## cubic BaSnO3 (space group Pm-3m), Sr substituting for Ba, 1 in 8
DFT-PBEsol results
remark: doubtful: it includes the strain energy of another functional's geometry
ΔE_sub: 0.05 eV

## Pb2SSe (space group R-3m)
PET-OMAD-S (machine-learned potential) results
volume: 27.1 Å3/atom

## (112̄0) ordered CdSe₀.₅Te₀.₅ surface (space group P3m1), 4.4 Å thin film
HSE06+D3(BJ) results
valence band maximum below the vacuum level: 6.16 eV

## (100) Cs2 I6 Pd1 surface (space group I4/mmm), 4.4 Å thin film
DFT-r2SCAN results
valence band maximum below the vacuum level: 5.98 eV